Task: estimate the r2SCAN+rVV10 with HSE06 band edges result for interstitial Ru in BiSbTe3 (P2/m) (an ordered alloy) (remark: an unsure finite-size correction; a lower state may be missing; spin-orbit coupling matters here, and is left out; less sure for a partly filled d or f shell; a charge may not be stable; this method missed its lab check).
Answer: (+2/+1) defect level above the top of the valence band 0.32 eV, (+2/+1) defect level below the bottom of the conduction band 0.29 eV, (+1/0) defect level above the top of the valence band 0.41 eV, (+1/0) defect level below the bottom of the conduction band 0.19 eV, (0/-2) defect level above the top of the valence band 0.43 eV and (0/-2) defect level below the bottom of the conduction band 0.17 eV

Task: estimate the r2SCAN on HSE06 geometries result for a chlorine–hafnium defect pair (Cl_O–Hf_Zr) in monoclinic zirconium(IV) oxide (charge 0, spin 1/2, on the O site with 3 Zr at a mean 2.09 Å, about C1 symmetry, nucleus: Hf with 6 O at 2.03 to 2.34 Å and 1 Cl at 2.42 Å, part of the defect, 4.63 Å from the atom with the most spin) (remark: hardly checked against measurements for such a metal; the isotropic part lacks core polarization).
Answer: ¹⁷⁷Hf isotropic hyperfine parameter a_iso 1.26 MHz and dipolar ¹⁷⁷Hf hyperfine coupling constant T (A∥ = a_iso + 2T) 0.13 MHz

Task: estimate the HSE result for a rhodium substitutional on hafnium in ordered Hf₀.₅Zr₀.₅O₂ (No. 7) (N↑ − N↓ equivalent to 0 μB at q = -1 and 1 μB at q = -2) (remark: the host also self-traps holes; such barriers missed their lab check, and real ones can be far lower).
Answer: classical hole capture barrier at charge -2 from the configuration coordinate diagram 1.30 eV and E_b (Marcus), hole capture, q = -2 0.78 eV

Q: What does PBEsol on r2SCAN geometries give for Sb at an Pd site in a-Pd₈₀Si₂₀ (arithmetic mean over sites) (remark: not checked against measurements; a learned potential made the glass)?
A: The ΔE_sub, reference: bulk Sb, bulk Pd is 0.22 eV.